* Ag3CuSn2 (space group Immm): PBEsol density of electronic states g(E) within roughly 0.2 eV on either side of the Fermi level 0.339 states/eV per atom
* ordered Ga0.5Al0.5P(11-20) surface (space group P3m1), 9.7 Å film: PBE ionisation energy 5.6 eV
* LiFeP (space group P4/nmm): r2SCAN density of electronic states g(E) within roughly 0.4 eV on either side of the Fermi level 0.541 states/eV per atom
* TiNbSi4 (space group P21/m): LDA (remark: doubtful: it includes the strain energy of another functional's geometry) heat of formation -0.6 eV per atom
* BiSbSeTe2 (space group R3m): r2SCAN calculated E_g 0.2 eV
* Sr3ZrTi2O9 (space group P-3), substitutional Bi on the Ti site, 1 in 6: PBEsol (remark: doubtful) ΔE_sub 8.4 eV
* GaAlNAs (space group P3m1), substitutional S on the As site, 25% S: PBEsol length of lattice vector a 3.497 Å, unit-cell edge length c 5.989 Å, mean distance between the dopant and its 4 nearest neighbours 2.361 Å, atomic volume change ΔΩ/Ω_0 -1.208 %
* vanadium dioxide, (100) thin film, about 9 Å thick, with S for the outermost O: PBE magnetic moment 0.3 μB per atom